DFT results

At the DFT-PBEsol level, Ti6NiAs2 in P-62m shows a bulk resistivity at room temperature of 55.5 μΩ-cm.